DFT results

We ran one-shot HSE06 on r2SCAN+rVV10 orbitals and geometries on an unsupported (100) nanosheet comprising 4 cationic layers of t-ZrO₂ (P42/nmc) (orientation given in the axes of a 3.6 × 3.6 × 5.2 Å cell, both faces clean) (remark: not checked against measurements; the film left that phase as it relaxed, and what it became depends on the search; the k-mesh can miss a band edge) and found that its ionisation energy (mean of both faces) is 6.89 eV, its electron affinity (mean of both faces) is 1.72 eV and its calculated band gap (counting any surface states) is 5.2 eV.